Compound & Symmetry & Method & Cell volume per atom [Å3/atom] \\
\hline
Ba2Ca(PO4)2 & C2/m & r²SCAN & 16.5 \\